amorphous InGaZnO4 with a low mass density of 4.75 g cm⁻³, O atom (neighbours Zn at 1.89 Å (which has 3 O), Ga at 1.92 Å (4 O), Ga at 2.13 Å (5 O), In at 2.22 Å (5 O); 1.81 Å from the defect) at an O vacancy (charge +2; the missing O was bonded to 1 In, 1 Ga and 2 Zn; nearest metals Zn at 2.0 Å, Ga at 2.1 Å, Zn at 2.1 Å, In at 2.9 Å and Zn at 3.1 Å) by LAK ΔSCF on r²SCAN geometries (remark: not checked against measurements; a learned potential made the glass; without the cell's charged background, about 0.2 eV higher per unit of positive charge) => EB(O 1s) − ⟨EB(O 1s, defect-free film)⟩ 0.83 eV
amorphous InGa3Zn2O8 capped with amorphous HfO2, O atom (bonded to 2 Ga at 1.86 to 1.95 Å and 1 Zn at 2.02 Å; 6.8 Å into the amorphous InGa3Zn2O8 from the interface) in a stack by PBEsol ΔSCF on HSE06 geometries (remark: atoms' shifts narrowly missed their lab check; one small model of the interface) => ΔEB(O 1s) referenced to the average line position inside the a-InGa3Zn2O8 layer -0.22 eV, initial-state shift ΔEB of the O 1s level relative to its mean in the interior of the amorphous InGa3Zn2O8 -0.17 eV, final-state screening component of the O 1s XPS shift from the mean line in the bulk-like region of the amorphous InGa3Zn2O8 -0.05 eV
hydroxylated α-cristobalite SiO2(101) (single silanols, 4.9 OH/nm²), O atom (in C10H12HfLaO3; bonded to Hf and La; accepting an H bond from O) of the adsorbed product of the step Hf-O-H* + LaCp3 → Hf-O-La(C5H5)2* + CpH (earlier: HfCl4 binds at O-H and loses Cl as HCl, then H2O replaces the grafted group's Cl with OH, releasing HCl (three times)), adsorption density 0.61 nm⁻² by PBEsol ΔSCF on r²SCAN+rVV10 geometries (remark: not checked against measurements; the product may have lower forms) => ΔBE(O 1s) vs. gas-phase H2O (reference O bonded to 2 H) -4.22 eV
HfO2(-111) (monoclinic, hydroxylated, 2.3 terminal OH nm⁻² + 2.3 bridging OH nm⁻²), O atom (in ClOS; bonded to S, and to Hf of the surface) of reacted SOCl2 (split into ClOS (on Hf and O) and Cl (on Hf)), adsorption density 0.76 nm⁻² by HSE06 ΔSCF on r²SCAN+rVV10 geometries (remark: not checked against measurements; other products may be lower) => O 1s binding energy minus that of O bonded to S in gaseous SOCl2 -1.17 eV